Crystal & Symmetry & Functional & Hill-averaged shear modulus GH [GPa] & Hill Young's modulus EH [GPa] & Elastic tensor component C11 [GPa] & Elastic tensor component C12 [GPa] & Elastic tensor component C13 [GPa] & Elastic tensor component C33 [GPa] \\
\hline
L12 Fe3Pt & - & PET-OMat-S (machine-learned potential) & 38.85 & 106.2 & 153.9 & 122.9 & 122.5 & 157.4 \\
NiGaO3 & #194 & MACE-MPA-0 (machine-learned potential) & 41.00 & 113.5 & 224.7 & 169.3 & 111.5 & 241.5 \\